First-principles data

| Crystal | Case | Functional | Remark | Result |
|---|---|---|---|---|
| vacuum-separated Hf0.5Zr0.5O2 (111) slab containing 8 cation planes and constructed from the non-centrosymmetric orthorhombic structure (space group Pca2_1) | polar axis c, Hf and Zr in alternate planes, with 4 × (O replaced by 2 F) on each face per 45 Å² cell | r2SCAN+rVV10 | not checked against measurements; the k-mesh can miss a band edge | depth of the bulk conduction band minimum below the vacuum level of the positive polar face 3.25 eV; electron affinity χ of the negatively poled surface, referenced to the bulk conduction band minimum 6.06 eV |
| T-phase (P42/nmc) ZrO2 (112) film with 8 layers of metal ions and vacuum on both sides | indexed on a 3.6 × 3.6 × 5.2 Å cell, with 1 × (O replaced by 2 Cl) on each face per 37 Å² cell | one-shot HSE06 on r2SCAN+rVV10 orbitals and geometries | not checked against measurements; it may have no barrier to the lower form; only metastable; the k-mesh can miss a band edge | mean electron affinity χ of the two faces, referenced to the bulk conduction band minimum 4.09 eV |
| a free-standing (-111) film of 5 cation layers cut from monoclinic (P21/c) HfO2 | with 1 NH3 taken up on each face per 44 Å² cell | one-shot HSE06 on r2SCAN+rVV10 orbitals and geometries | not checked against measurements; sensitive to the arrangement of H; the k-mesh can miss a band edge | mean electron affinity χ of the two faces, referenced to the bulk conduction band minimum 0.67 eV |